With PET-OMat-S (machine-learned potential), we obtain for VTi2SiC4 [P3m1] (-1.5% uniaxial strain along [11-20], other dimensions held) an energy relative to the unstrained cell of 2.389 meV/atom and a uniaxial stress, positive in tension of -4.294 GPa.
Calculations on In4AlP4As [Imm2] (+3% biaxial strain in the (010) plane) with PET-OMAD-S (machine-learned potential) yield an energy relative to the unstrained cell of 16.98 meV/atom and a mean in-plane stress, positive in tension of 3.591 GPa.
With PET-OMAD-S (machine-learned potential), we obtain for Sr3Ag2Mg2P4 [P-3m1] (+1% biaxial strain in the (10-10) plane) an energy relative to the unstrained cell of 1.553 meV/atom and a mean in-plane stress, positive in tension of 1.083 GPa.
Calculations on InGa2P3 [Cmc21] (-2.4% biaxial strain in the (100) plane) with PET-MAD-S 1.6 (machine-learned potential) yield an energy relative to the unstrained cell of 12.77 meV/atom and a mean in-plane stress, positive in tension of -3.977 GPa.
With MEAM (force field), we obtain for CsCl-type CoFe (+2.4% biaxial strain in the (110) plane, other dimensions held) an energy relative to the unstrained cell of 19.86 meV/atom and a mean in-plane stress, positive in tension of 10.61 GPa.
Calculations on zinc-blende Si0.5Ge0.5 [F-43m] (+2.25% uniaxial strain along [110], other dimensions held) with mBEEF yield an energy relative to the unstrained cell of 4.948 meV/atom and a uniaxial stress, positive in tension of 3.720 GPa.
Calculations on Hf3Fe2Ni [P4/mmm] (+3% uniaxial strain along [100], other dimensions held) with MACE-MPA-0 (machine-learned potential) yield an energy relative to the unstrained cell of 9.780 meV/atom and a uniaxial stress, positive in tension of 6.541 GPa.
With MACE-MPA-0 (machine-learned potential), we obtain for Pt7Ni [Fm-3m] (+1% biaxial strain in the (001) plane) an energy relative to the unstrained cell of 1.876 meV/atom and a mean in-plane stress, positive in tension of 1.905 GPa.
With SevenNet-0 (machine-learned potential), we obtain for CdZn3Se3Te [P3m1] (+1.5% uniaxial strain along [11-20]) an energy relative to the unstrained cell of 0.642 meV/atom and a uniaxial stress, positive in tension of 0.533 GPa.
Calculations on S [P3221] (+1.2% shear strain between [1-100] and [11-20]) with rVV10 yield an energy relative to the unstrained cell of 0.071 meV/atom and a shear stress of 0.081 GPa.
With DFT (LDA), we obtain for GaBP2 [R3m] (+3% biaxial strain in the (0001) plane, other dimensions held) an energy relative to the unstrained cell of 21.90 meV/atom and a mean in-plane stress, positive in tension of 7.122 GPa.
With r²SCAN+rVV10, we obtain for PbSn5Se6 [C2/m] (+2.4% shear strain between [001] and [010]) an energy relative to the unstrained cell of 1.645 meV/atom and a shear stress of 0.810 GPa.
Calculations on TiNiGe [Pnma] (+1.5% biaxial strain in the (001) plane) with rev-vdW-DF2 yield an energy relative to the unstrained cell of 4.777 meV/atom and a mean in-plane stress, positive in tension of 3.769 GPa.
Calculations on CsHO [Cmc21] (+1.5% biaxial strain in the (001) plane) with DFT-r2SCAN yield an energy relative to the unstrained cell of 0.736 meV/atom and a mean in-plane stress, positive in tension of 0.433 GPa.
Calculations on MgCd2Hg2Se5 [I-4m2] (-3.6% uniaxial strain along [110], other dimensions held) with DFT-PBEsol yield an energy relative to the unstrained cell of 7.275 meV/atom and a uniaxial stress, positive in tension of -2.341 GPa.
With DFT-PBEsol, we obtain for SrNbNO2 [I4cm] (+1% uniaxial strain along [110]) an energy relative to the unstrained cell of 1.020 meV/atom and a uniaxial stress, positive in tension of 2.493 GPa.
With DFT-PBEsol, we obtain for InAl2P2As [I-4m2] (-1.5% biaxial strain in the (110) plane) an energy relative to the unstrained cell of 3.596 meV/atom and a mean in-plane stress, positive in tension of -1.678 GPa.
Calculations on LaCuO2 [P63/mmc] (-0.5% biaxial strain in the (0001) plane) with AM05 yield an energy relative to the unstrained cell of 0.485 meV/atom and a mean in-plane stress, positive in tension of -0.874 GPa.
With DFT-r2SCAN, we obtain for Sr2OI2 [Ibam] (+2% biaxial strain in the (100) plane, other dimensions held) an energy relative to the unstrained cell of 5.635 meV/atom and a mean in-plane stress, positive in tension of 1.337 GPa.
Calculations on ordered Na0.5Li0.5BeSb [P-3m1] (+2.4% uniaxial strain along [11-20]) with PET-OMAD-S (machine-learned potential) yield an energy relative to the unstrained cell of 2.844 meV/atom and a uniaxial stress, positive in tension of 1.874 GPa.
With PET-OMAD-S (machine-learned potential), we obtain for hcp Ru [P63/mmc] (+1.5% uniaxial strain along [11-20]) an energy relative to the unstrained cell of 4.384 meV/atom and a uniaxial stress, positive in tension of 6.986 GPa.
With MACE-MPA-0 (machine-learned potential), we obtain for ordered Cs0.25Rb0.25K0.5CdAs [C2/m] (+1.2% uniaxial strain along [001]) an energy relative to the unstrained cell of 0.783 meV/atom and a uniaxial stress, positive in tension of 0.632 GPa.
With AM05, we obtain for cubic CaZrF6 (+2.4% biaxial strain in the (001) plane, other dimensions held) an energy relative to the unstrained cell of 11.00 meV/atom and a mean in-plane stress, positive in tension of 3.527 GPa.
Calculations on MgY4Se7 [Cm] (+3% uniaxial strain along [010], other dimensions held) with DFT-PBEsol yield an energy relative to the unstrained cell of 8.478 meV/atom and a uniaxial stress, positive in tension of 3.616 GPa.
Calculations on wurtzite InP [P63mc] (+1.5% uniaxial strain along [1-100]) with PET-MAD-S 1.6 (machine-learned potential) yield an energy relative to the unstrained cell of 1.478 meV/atom and a uniaxial stress, positive in tension of 1.248 GPa.
With DFT-PBEsol, we obtain for ordered Hg0.25Zn0.75S0.75Te0.25 [R3m] (+0.8% uniaxial strain along [1-100]) an energy relative to the unstrained cell of 0.113 meV/atom and a uniaxial stress, positive in tension of 0.330 GPa.
Calculations on Te2Se [P63mc] (+2% uniaxial strain along [1-100]) with rVV10 yield an energy relative to the unstrained cell of 1.665 meV/atom and a uniaxial stress, positive in tension of 0.843 GPa.
Calculations on ordered PbSnSeS0.5Te0.5 [Cm] (+3% biaxial strain in the (001) plane) with PET-OMat-S (machine-learned potential) yield an energy relative to the unstrained cell of 7.773 meV/atom and a mean in-plane stress, positive in tension of 1.334 GPa.
Calculations on KTlI2 [R3m] (+1.5% uniaxial strain along [11-20]) with r²SCAN+SOC yield an energy relative to the unstrained cell of 0.305 meV/atom and a uniaxial stress, positive in tension of 0.147 GPa.
Calculations on ilmenite-type MgGeO3 [R-3] (-3% uniaxial strain along [0001]) with DFT-PBEsol yield an energy relative to the unstrained cell of 7.318 meV/atom and a uniaxial stress, positive in tension of -7.974 GPa.
Calculations on HfZrTiS6 [P3m1] (-1.5% uniaxial strain along [11-20]) with rVV10 yield an energy relative to the unstrained cell of 2.004 meV/atom and a uniaxial stress, positive in tension of -1.983 GPa.
With PET-OMAD-S (machine-learned potential), we obtain for YNbN2 [P63/mmc] (+4.5% biaxial strain in the (0001) plane) an energy relative to the unstrained cell of 68.77 meV/atom and a mean in-plane stress, positive in tension of 19.35 GPa.